the reaction SiHCl3* → SiCl3* + H* on Ru/Si-terminated CsCl-type RuSi(110) with 3.1 PF3 per nm² preadsorbed (in-plane cell area 0.97 nm²) was studied in harmonic transition-state theory on rev-vdW-DF2 (remark: this method missed its lab check on clean surfaces' barriers; may be too fast, as any rise to the separated fragments isn't counted), where its log10 k_fwd (s⁻¹) at 200 °C equals 8.6, its log10 k_fwd (s⁻¹) at 300 °C equals 9.1, its log10 k_fwd (s⁻¹) at 400 °C equals 9.4 and its log10 of the reactive sticking coefficient at 300 °C, neglecting site blocking by the layer equals -3.4.

Within r2SCAN+rVV10, m-ZrO2 (space group P21/c) with substitutional Sc at 6.25% of cation sites and H at 3.12% of anion sites (zero pressure, one Zr30Sc2O62H2 SQS) is found to have a H effective coordination number of 3.0 and a mean H bond length of 2.147 Å.

Within RPBE//rev-vdW-DF2, the step CH3OH* → CH3O* + H* on TMM-precovered Ru(0001) (2.9 TMM/nm²) (1.02 nm² cell, tmm: trimethylenemethane) (remark: it binds differently on the clean surface) is found to have a ΔEa,app (covered − clean), with gas-phase reference states of 1.06 eV.

N on O's site next to Ta on Hf's site in monoclinic HfO2 (P21/c) (on the O site with 4 Hf neighbours at a mean 2.20 Å, net spin 0 μB at charge 0 and 1 μB at charge -1) was studied in DFT-HSE06, where its (0/1-) defect level above the top of the valence band equals 5.06 eV and its (0/1-) defect level below the bottom of the conduction band equals 0.66 eV.

a thin-film GaN(0001) capacitor (wurtzite phase, VO2-terminated SrVO3(001) electrodes, short-circuited) (8 cation planes thick, cubic perovskite SrVO3 strained to fit the film, abrupt single-domain model, at the interface that the polarization points away from) was studied in r2SCAN+rVV10 (remark: not checked against measurements; an electrode reconstructed), where its 2D density of N(film)···V(electrode) close contacts equals 6.8 per nm², its shortest contact distance between film N and electrode V atoms equals 1.87 Å, its average length of interfacial contacts between N atoms of the film and V atoms of the electrode equals 1.88 Å, its 2D density of Ga(film)···V(electrode) close contacts equals 18.3 per nm², its shortest contact distance between film Ga and electrode V atoms equals 2.97 Å and its average length of interfacial contacts between Ga atoms of the film and V atoms of the electrode equals 3.17 Å.

Calcium at the aluminum position (Ca_Al) in scandium aluminum nitride (ScAl7N8) (Cm) (ordered-alloy cell, site 2a, N coordination number 4, mean interatomic distance to these N atoms 1.91 Å) was studied in DFT-HSE06, where its minimum Ca–N interatomic distance in charge state +1 equals 2.16 Å, its Ca displacement from the ideal lattice site, charge state +1 equals 0.11 Å, its minimum Ca–N interatomic distance in charge state 0 equals 2.17 Å, its Ca displacement from the ideal lattice site, charge state 0 equals 0.10 Å, its minimum Ca–N interatomic distance in charge state -1 equals 2.19 Å and its Ca displacement from the ideal lattice site, charge state -1 equals 0.02 Å.

Magnesium at the boron position (Mg_B) in zinc-blende boron nitride (charge 0, spin 1/2, about C3v symmetry, nucleus: N with 3 B at 1.53 Å and 1 Mg at 1.87 Å, with the most spin) was studied in DFT-HSE06, where its smallest-magnitude principal value of the ¹⁴N hyperfine tensor equals -3.34 MHz, its intermediate-magnitude principal value of the ¹⁴N hyperfine tensor equals -3.34 MHz, its largest-magnitude principal component of the nitrogen-14 hyperfine interaction equals 71.0 MHz and its core-polarization correction to the ¹⁴N Fermi-contact hyperfine coupling equals -24.8 MHz.

Within DFT-r2SCAN, Mn interstitial at the Lomer dislocation in silicon (Fd-3m) (Burgers vector 1/2⟨110⟩, line along ⟨110⟩, glide plane (001), core structure: 5/7 ring, one defect per 15.4 Å of line) (remark: the crystal between the cell's cores is strongly sheared) is found to have a nearest-neighbour distance of Mn in the bulk, charge state +1 of 2.42 Å, a Löwdin charge of Mn in the bulk, charge state +1 of 0.80 e and a Hirshfeld moment on the Mn atom in the bulk crystal (q = +1) of 3.27 μB.

Within r2SCAN+rVV10, the reaction WF6 → WF5* + F* (dissociative adsorption) on bare TiN(100) (1.16 nm² cell) (remark: its electronic state is in doubt) is found to have a transition-state interatomic distance of the W–F bond broken in the reaction of 2.82 Å and a minimum possible magnitude of the imaginary frequency at the saddle point of 134 1/cm.

The band of the twist of SiH2 bonded to two O (mixed with the bend of OH bonded to two Zn; one mode per cell) at the reacting site after the step O-H* + O-SiH2(NEt2)* → (O)2SiH2* + HNEt2 (earlier: SiH2(NEt2)2 binds at O-H and loses NEt2 as HNEt2) on amorphous InGaZnO4 surface model (OH coverage = 6.9 nm⁻²) (in-plane cell area of 1.2 nm²) was studied in rev-vdW-DF2 (remark: not checked against measurements; one small patch, and a learned potential made the glass; the product may have lower forms), where its per-cell infrared absorption intensity for light polarized normal to the surface equals 0.2 km/mol.

Within r2SCAN+rVV10, layered hexagonal phase of ZnO with a calcium cation fraction of 8.33%, constrained to stay flat (lattice-matched in plane to wurtzite (0001), biaxially strained by 0%, one SQS supercell (Zn44Ca4O48)) (remark: not checked against measurements) is found to have a unit-cell edge length a of 3.271 Å and a c-axis lattice parameter of 4.855 Å.

a single W vacancy on WSi2(103) (C11b phase, Si/W termination) (unreconstructed surface) was studied in RPBE (remark: the same calculation in r2SCAN missed its lab check on pure metals' adatoms; a lower path may exist; may not be converged with the cell's size; uses lower magnetic states in which it wasn't relaxed; this ideal face wouldn't be stable in equilibrium), where its Em (∥ [010]) equals 2.75 eV.

gaseous GaH(NMe3) (name: hydrido(trimethylamine)gallium) was studied in binary-encounter-Bethe (BEB) theory on G0W0 levels//ωB97X-D3(BJ) (remark: not checked against measurements), where its electron impact energy at maximum σ_ion equals 70 eV.

The nitrogen-lanthanum pair (N_O–La_Zr) in monoclinic zirconium dioxide (charge -1, spin 1/2, on the O site with 4 Zr at a mean 2.21 Å, about C1 symmetry, nucleus: O with 2 Zr at 1.98 to 2.07 Å and 1 La at 2.24 Å, 4.49 Å from the atom with the most spin) was studied in r2SCAN on HSE06 geometries (remark: this charge is never the stable one; in a test radical the isotropic part was over 25% off the all-electron value), where its ¹⁷O isotropic hyperfine coupling constant equals -9.53 MHz and its anisotropic part b of the ¹⁷O hyperfine interaction (A∥ = a_iso + 2b) equals -3.61 MHz.

Within LAK on r2SCAN geometries, a Zn atom (bonded to 4 O; to 3 O without the defect; 1.81 Å from the defect) at an O vacancy (charge 0; the missing O was bonded to 4 Zn; nearest metals Zn at 1.7 Å, Zn at 1.8 Å, Zn at 2.0 Å, Zn at 3.1 Å and Zn at 3.3 Å) in amorphous Ga-Zn oxide (Ga:Zn = 1:2) (remark: such values missed their lab check; a learned potential made the glass) is found to have a ⁶⁷Zn quadrupole coupling C_Q (eQV_zz/h) of 26.9 MHz.

the reaction AlH3(N(CH3)3)* → AlH2(N(CH3)3)* + H* on Al-terminated γ-TiAl(110) precovered with 17.5 Al per nm² (in-plane cell area 1.37 nm²) was studied in rev-vdW-DF2, where its transition-state Al–H bond length for the bond being broken equals 3.25 Å, its magnitude of the imaginary vibrational wavenumber at the saddle point, slab kept rigid equals 370 1/cm, its net adsorbate charge at the transition state from Bader analysis equals -1.23 e and its ZPE correction to the forward barrier equals -0.07 eV.

Within DFT-r2SCAN, ruthenium at the germanium position (Ru_Ge) in rutile germania (remark: this charge state isn't settled) is found to have a minimum Ru–O interatomic distance in charge state +1 of 1.93 Å and a Ru displacement from the ideal lattice site, charge state +1 of 0.00 Å.

Within DFT-HSE06, interstitial O in amorphous In2O3 (at a site where it rests at charge 0 as a peroxide ion, with O bonded to In at 2.20 Å, In at 2.49 Å, In at 2.58 Å, In at 2.65 Å, and O bonded to In at 2.21 Å, In at 2.27 Å, In at 2.31 Å) (remark: a learned potential made the glass; not checked against measurements, and a related check on crystals missed; a single hole may be bound too weakly; one site in one model; a lower form of another sort isn't counted) is found to have a U_eff of -1.25 eV.

The band of the Hf-O stretch of O bonded to Hf and Zr (mixed with the Zr-O stretch of O bonded to Hf and Zr; one mode per cell) at the reacting site after the step Zr-O-H* + HfCl4 → Zr-O-HfCl3* + HCl (earlier: ZrCl4 binds at O-H and loses Cl as HCl, then H2O replaces the grafted group's Cl with OH, releasing HCl (three times)) on α-cristobalite SiO2(101) with 4.9 single silanols per nm² (1.6 nm² cell) was studied in r2SCAN+rVV10 (remark: not checked against measurements; the product may have lower forms; less sure, as it couples to atoms that were held), where its per-cell infrared absorption intensity for light polarized normal to the surface equals 14 km/mol.

Within TASK, oxygen vacancy near the interface of germanium (001) with HfO2 (0.2 Å into the amorphous HfO2 from interface 2, the lower (001) face of Ge against HfO2, at a site bonded to 2 Ge + 1 Hf) (remark: one site in one model; one charge is only metastable; includes a wider rearrangement of the stack; the carrier is trapped on other atoms nearby; a lower structure may be missing; the same calculation in HSE06 missed its lab check) is found to have a (+2/+1) charge transition level above the Ge VBM of -0.02 eV.

intact Si–O bond near the amorphous Y2O3/amorphous SiO2 interface (0.7 Å into the amorphous SiO2 from interface 1, total charge 0, reaction: among the atoms of Si-O + a free H atom, a step that breaks Y-O, Y-O and Si-O and forms Y-O, Y-O, Y-O and O-H) was studied in DFT-HSE06 (remark: one path at one site in one model; an end point may not be fully relaxed; may include a change elsewhere in the stack; not checked against measurements), where its reactant-state energy relative to the neutral site and a H atom in vacuum equals 0.28 eV and its final-state energy referenced to the neutral site and a free hydrogen atom equals -0.39 eV.

Within HSE06 on r2SCAN geometries, an In atom (bonded to 5 O at 2.10 to 2.24 Å) in amorphous In-Ga oxide (In:Ga = 3:1) (defect-free, quenched sample 7) (remark: such values missed their lab check, which had only other elements; a learned potential made the glass; the sign means little, as η is near 1) is found to have an indium-115 quadrupolar coupling C_Q of -254 MHz.

A manganese interstitial defect (Mn_i) in diamond-cubic germanium (at the measured lattice, charge +1, spin 2, about C3v symmetry, nucleus: Ge with 4 Ge at 2.43 to 2.44 Å, 5.02 Å from the atom with the most spin, mean of 3 alike) was studied in DD-PBE0 on HSE06 geometries (remark: the isotropic part lacks core polarization), where its ⁷³Ge isotropic HF parameter a equals -1.79 MHz and its ⁷³Ge axial hyperfine parameter b (defined by A∥ = a + 2b) equals -0.29 MHz.

Within DFT-PBEsol, Mg on Y's site next to a vacancy of Y in cubic Y2O3 (Ia-3) (in the lowest form on its migration path) (remark: the pair may not be bound; a rival form or path lies close; not checked against measurements) is found to have an algebraically smallest eigenvalue of Pij, the elastic dipole tensor, in the -4 charge state with EF at the valence-band edge (positive if the crystal expands) of 5.4 eV, a middle principal elastic dipole moment at charge -4, Fermi level at VBM (sign convention: positive expands the crystal) of 7.1 eV and a largest eigenvalue of the defect force-dipole tensor at charge -4, with the Fermi level at the valence band edge (positive when the defect expands the lattice) of 15.7 eV.